DFT results

Formula, Symmetry, Case, Method, Remark, Result
KRhTe2, R3m, "(11-20) facet, 4.1-Å-thick slab", HSE06, doubtful: it includes the strain energy of another functional's geometry, surface energy σ 0.53 J m⁻²
Zr3CAs, Cmcm, -, PET-OMAD-S (machine-learned potential), -, atomic volume 16.8 Å³/atom
La3Y2Au3, -, "film, in (001) orientation,, approximately 11 Å thick, indexed in the unit cell of the ordered structure", PBEsol, -, DOS within ~0.2 eV of EF 1.435 states/eV per atom
4Hb-TaS2, -, "sodium-on-tantalum substitution (site 2 of 2), sublattice concentration 1/12", HSE06+D3(BJ), -, DOS within ~0.4 eV of EF 0.331 states/eV per atom
ScHfCu, P4/nmm, "(100) facet, 4.7-Å-thick slab", r2SCAN, -, vacuum work function 3.60 eV
Y4SnTe4, C2/m, -, r2SCAN, -, formation energy -1.54 eV/atom
ZrAuCu, P-6m2, -, HSE06, -, calculated VBM–CBM gap 0.00 eV
SrZn2, P63/mmc, "(11-20) facet, 8.7-Å-thick slab", PBEsol, -, DOS within ~0.2 eV of EF 0.628 states/eV per atom
ZrI2, -, "sulfur-on-iodine substitution (site 1 of 2) in a sheet, sublattice concentration 1/24", r²SCAN+D3(BJ)-ATM, doubtful, electron affinity (EA) 3.79 eV
Cu2ZnIn2Se4S, Cm, -, AM05, doubtful: it includes the strain energy of another functional's geometry, mixing energy relative to Cu2ZnIn2Se5 and Cu2ZnIn2S5 in the Cm structure 2.442 meV/atom
β-CoAl, -, "nickel-on-cobalt substitution, sublattice concentration 1/16", HSE06, -, DOS within ~0.4 eV of EF 0.277 states/eV per atom
MnNiZn3Cd3, Amm2, -, PET-OMat-S (machine-learned potential), -, "speed of sound (shear waves, polycrystal) 1.785 km/s; Debye temperature from elastic constants 233.2 K"
InAlAs2, Amm2, "lead-on-indium substitution (8-fold site), sublattice concentration 1/12", MACE-MPA-0 (machine-learned potential), -, substitution energy 0.04 eV
ZrFe4Ge2, P42/mnm, -, r2SCAN, -, DOS within ~0.4 eV of EF 0.663 states/eV per atom; spin polarisation near the Fermi level -32.12 %; maximum local spin moment 2.669 μB
BaRh2SnAs, I4mm, "zinc-on-arsenic substitution, sublattice concentration 1/5", HSE06, -, DOS within ~0.4 eV of EF 0.294 states/eV per atom
Ba2BiTaO6, R-3, "Ir substituting for Ta, 1 in 4", AM05, -, M_tot per cell 1.999 μB; maximum local spin moment 1.114 μB
YNi4In, F-43m, "cobalt-on-nickel substitution, sublattice concentration 1/16", PBEsol, -, DOS within ~0.4 eV of EF 0.842 states/eV per atom; spin polarisation near the Fermi level -4.68 %; maximum local spin moment 0.409 μB
MnCo2Al3, P4/mmm, "neutral aluminum antisite on the manganese site, 24-atom host supercell", PBEsol+DMFT, -, maximum PM-phase persistent d-shell moment 1.767 μB; maximum short-time (τ = 0) d-shell moment 2.445 μB
BaAuIn2Ge, I4mm, "(100) facet, 7.0-Å-thick slab", HSE06, -, vacuum work function 3.66 eV
ScPd5Ag2, -, "film, in (100) orientation,, film thickness ca. 8 Å, Miller indices {110} in the underlying tetragonal lattice, Zn substitution at the outermost Ag positions", HSE06, -, DOS within ~0.2 eV of EF 0.175 states/eV per atom
Hf3P, I-4, -, r2SCAN, -, unit-cell parameter a 10.72 Å; cell parameter along the c axis 5.276 Å; crystallographic density Dx 12.40 g/cm³; average nearest-neighbor distance ⟨dNN⟩ 2.678 Å; minimum distance between any two atoms 2.661 Å
TiMnGaC, P63mc, -, MACE-MPA-0 (machine-learned potential), -, atomic volume 12.3 Å³/atom
HfTa3Mn8, P3m1, "cobalt-on-manganese substitution (site 4 of 4), x_Co = 12.5%", AM05, doubtful: the result may owe much to the strain of another method's geometry, spin polarisation near the Fermi level 4.94 %; M_tot per cell 6.81 μB; maximum local spin moment 1.398 μB
perovskite YbVO3, -, -, PBEsol, doubtful, magnetic moment per atom 0.20 Bohr magnetons per atom